Within TASK, Si_Hf defect near the interface between amorphous HfO2 and the amorphous In3GaZn2O8 beneath it (0.2 Å into the amorphous In3GaZn2O8 from interface 1, at a site bonded to 6 O) (remark: one site in one model; shallow levels aren't counted; includes a wider rearrangement of the stack) is found to have a stable charge with the Fermi level at the VBM of amorphous In3GaZn2O8 of 2 e and a stable charge with the Fermi level at the CBM of amorphous In3GaZn2O8 of 0.00 e.